Calculated properties

| formula | space group | system | theory | result |
|---|---|---|---|---|
| Al$_4$In$_7$GaN$_{12}$ | P3m1 | neutral gallium antisite on the indium site (GaIn) (site 1 of 3), 24-atom supercell | HSE06@PBE | computed maximum gap around the Fermi energy 1.544 eV; computed E$_{LUMO}$ − E$_{HOMO}$ 1.544 eV |
| (100) SrCu$_2$Sb$_2$ surface | P4/nmm | 4.5 Å slab | PBEsol | density of states N(E) averaged over approximately E$_F$ ± 0.2 eV 0.407 states/eV per atom |
| HfWC | P3m1 | - | SevenNet-0 (machine-learned potential) | volume 14.4 Å³/atom |
| (100) NbReSi$_4$ surface | C2/m | 11.9 Å slab | PBEsol | workfunction 4.99 eV |
| y-YPS | - | barium dopant on an yttrium site (BaY), 1 of 8 replaced | PBEsol | total spin magnetic moment of the cell 1 Bohr magnetons; largest single-site spin moment (m$_{max}$) 0.319 Bohr magnetons |
| (010) La$_2$YScO$_6$ surface | Cm | 5.6 Å slab | LDA | surface energy σ 1.29 J m⁻² |
| 2H-carborundum | P6$_3$mc | neutral silicon antisite on the carbon site (SiC), carbon-rich, 36 atoms/cell | PBE | formation enthalpy 4.80 eV |
| CdZn3O4 | P3m1 | neutral Li interstitial, 32-atom cell, from the pure elements | PBEsol | formation enthalpy -1.30 eV |